DFT results

crystal, system, theory, remark, result
amorphous InGaZnO4, "Zn atom (with a share of the trapped electrons; neighbours O at 2.02, 2.02 and 2.03 Å; nearest metal In at 2.50 Å; 5.41 Å from the defect) at an O vacancy holding one H (charge -1; as H on metal; the missing O was bonded to 1 In and 3 Zn; nearest metals Zn at 1.7 Å, Zn at 1.9 Å, Zn at 2.6 Å, In at 3.1 Å and Ga at 3.3 Å)", LAK on r2SCAN geometries, "such values missed their lab check; a learned potential made the glass; metals trap two of the electrons, and in HSE06 such forms are almost never as stable as charge +1", ⁶⁷Zn NMR quadrupolar coupling parameter C_Q 20.9 MHz; electric field gradient asymmetry parameter 0.49
alpha-quartz silica, "native oxygen interstitial adjacent to a native oxygen interstitial (O_i–O_i), charge -2, atom: O with 1 O at 1.48 Å and 1 Si at 1.76 Å, part of the defect", r2SCAN ΔSCF, such values missed their lab check, "change in oxygen 1s binding energy from its perfect-crystal value -3.10 eV; O 1s BE shift due to initial-state effects, relative to the perfect lattice -2.46 eV; ΔEB(O 1s) due to final-state effects (vs. the pristine host) -0.64 eV"